Calculated properties

GGA-PBE predicts that Sc2SnB2 in P-6m2 (no spin) has a G of 85 GPa and an elastic modulus of 205 GPa.

r²SCAN predicts that collapsed tetragonal Fe2CaAs2 in #139 (without spin polarization) has a G of 64 GPa and an elastic modulus of 156 GPa.